DFT results

InAl2S3 (indium aluminum sulfide) in C2/m | r²SCAN+D3(BJ) | E_f -0.92 eV/atom
Be2Cd2HgSe5 (beryllium cadmium mercury selenide) in R3m | DFT (r2SCAN) | electron band mass 0.11 m_e
Ba2WO5 (barium tungsten oxide) in Pnma, ε_[001] = +3%, uniaxial | DFT (r2SCAN) | cell volume per atom 15.6 Å^3/atom
Ag2Si (silver silicide) in R-3m, keeping the Li2Si lattice | hybrid DFT (HSE06) | calculated band-gap energy 0.00 eV
Li-Er-Bi compound Li3ErBi2 in P-3m1 | DFT (PBEsol) | E_f -0.71 eV/atom
NbCoPb in F-43m | DFT (r2SCAN) (remark: without LO-TO splitting) | maximum zone-center phonon frequency (no LO-TO splitting) 239 cm-1
Pd-Cu-Au-In compound Pd3CuAu2In6 in R-3 | hybrid DFT (HSE06) | cell volume per atom 20.9 Å^3/atom
Ga2CuAgTe2S2 in C2 | N12 | E_f -0.34 eV/atom
Ca4Bi6O13 (calcium bismuth oxide) in Amm2, at 20 gigapascals | MACE-MPA-0+D3(BJ) (machine-learned potential) | cell volume per atom 13.5 Å^3/atom
GaAl2N3 in P63mc, at 8 GPa | DFT (PBEsol) (remark: without LO-TO splitting) | maximum zone-center phonon frequency (no LO-TO splitting) 872 cm-1
CrB-type ScSi | DFT-LDA | density of states N(E) averaged over approximately E_F ± 0.2 eV 0.522 states/eV per atom | average band velocity magnitude at E_F 4.247 10⁵ m/s
Rb3TeF in Pm-3m, +3% biaxial strain in the (001) plane | DFT (r2SCAN) | calculated band-gap energy 2.50 eV
Al2CaSrSi2O8F2 in C2 | r²SCAN+D3(BJ)-ATM | static ε_r 9.0
SnTi2CaSrO8 in Cm | DFT (PBEsol) (remark: doubtful) | electron band mass 2.18 m_e
MgNiTh2N4 (magnesium nickel thorium nitride) in Pmm2 | SCAN | density of states N(E) averaged over approximately E_F ± 0.2 eV 0.186 states/eV per atom
YCo4Sn in Cmmm | hybrid DFT (HSE06) | cell volume per atom 16.6 Å^3/atom
GeSbTe3 in P21/m, at 1 gigapascals | MVS | calculated band-gap energy 0.00 eV
Li2SnF6 (lithium tin fluoride) in P-31m | DFT (r2SCAN) | density 4.282 g cm⁻³ | avg. NN distance r_NN 1.985 angstrom | unit cell dimension a 4.924 angstrom | unit-cell edge length c 4.554 angstrom | mean bond length between the Sn site and its 6 nearest neighbours 1.981 angstrom; vs measured: a = 4.95, c = 4.56 Å (α, Li2ZrF6 type, low-temperature phase)
Mn2As5P3 in P1 | r²SCAN+rVV10 | electron band mass 0.95 m_e
Cu-Al compound CuAl in Pm-3m, +0.8% (001) biaxial strain | BEEF-vdW | calculated band-gap energy 0.00 eV; vs measured: unstrained CuAl (body-centered orthorhombic): band gap 0 eV (metallic, no gap)
Li3Ti3Ir3SnSi2 in Imm2 | DFT (PBEsol) | lowest q = 0 optical phonon frequency ν_opt (minus sign if imaginary) 97.54 cm-1
Hf-V-Al compound HfV2Al4 in I4/mmm | DFT (r2SCAN) | density 5.927 g cm⁻³ | avg. NN distance r_NN 2.595 angstrom | unit cell dimension a 6.539 angstrom | unit-cell edge length c 5.089 angstrom | average nearest-neighbor distance around Al (CN = 9) 2.683 angstrom
Cd2ZnC3N6 in C2/m, +2% (010) biaxial strain, out-of-plane dimension fixed | PET-MAD-S 1.6 (machine-learned potential) | E(ε) − E(0) 8.270 meV atom⁻¹ | average of the two in-plane principal stresses (tension taken as positive) 5.143 GPa
anti-rutile Ti2N, ε_[110] = +0.75%, uniaxial | WC | density of states N(E) averaged over approximately E_F ± 0.2 eV 0.494 states/eV per atom
3R delafossite CuYO2 | DFT (r2SCAN) | cell volume per atom 15.3 Å^3/atom
GaInZnS3Te in P1 | DFT (PBEsol) | calculated band-gap energy 1.39 eV
Ru-Ti-Al compound RuTiAl in I4mm, sheared by +2.25% between the [110] and [001] axes | SevenNet-l3i5 (machine-learned potential) | E(ε) − E(0) 0.803 meV atom⁻¹ | tangential stress 0.821 GPa
YGaAs2 (yttrium gallium arsenide) in P-4m2 | DFT (PBEsol) | lowest q = 0 optical phonon frequency ν_opt (minus sign if imaginary) 38.09 cm-1
Sc-Ta-Nb compound ScTa3Nb4 in P4/mmm | HISS | density of states N(E) averaged over approximately E_F ± 0.2 eV 1.086 states/eV per atom
Pt-Cd compound PtCd in P4/mmm | DFT (r2SCAN) | density 15.01 g cm⁻³ | avg. NN distance r_NN 2.848 angstrom | unit cell dimension a 2.979 angstrom | unit-cell edge length c 3.833 angstrom | mean bond length between the Cd site and its 12 nearest neighbours 2.892 angstrom
SrIrF6 (strontium iridium fluoride) in R-3 | DFT (PBEsol) (remark: doubtful) | density 4.515 g cm⁻³ | unit cell dimension a 5.781 angstrom | unit-cell edge length c 15.01 angstrom | mean bond length between the Sr site and its 6 nearest neighbours 2.400 angstrom
Rb2CaMgSb2 in P-4m2 | AK13 | mean electronic dielectric constant ε_∞ 5.197 | mean long-wavelength refractive index 2.280